First-principles data

Task: estimate the HSE06 hybrid DFT result for neutral antisite hafnium on the indium sublattice (next to 4 Hf, 4 In and 4 Sc) in In<sub>3</sub>HfSc<sub>2</sub> in P4/mmm, No. 123 (24-atom cell, from the pure elements) (remark: doubtful: it includes the strain energy of another functional's geometry).
Answer: formation energy 0.8 eV

Task: estimate the SCAN+rVV10 result for MgCu2SiSSe3 in Cm (remark: doubtful: it includes the strain energy of another functional's geometry).
Answer: formation energy -0.7 eV/atom